- Pb$_{3}$Si$_{3}$Sn$_{2}$ [#6]: LDA mean atomic volume 29.9 Å³ per atom
- ZrSi3C2Ge2 [P3m1], at 5 GPa: PBE mean density of states in a window of roughly ±0.2 eV centred on E$_{F}$ 0.317 states/eV per atom